Simulation summary

Calculations on tetragonal Hf2VIn [P4/mmm, #123] with LDA yield a density of states within about 0.2 eV of the Fermi energy of 1.090 states/eV per atom and an average Fermi velocity of 2.782 10⁵ m/s.